Calculated properties

We ran DFT-r2SCAN on the (100) surface of TiZrSi4 (No. 51) (5.4 Å slab) and found that its γ_surf is 1.73 J/m².

When the (010) surface of Na3Sr2CaSb2Bi (No. 38) (7.0 Å slab) is calculated with AM05, the ionisation energy is 2.20 eV.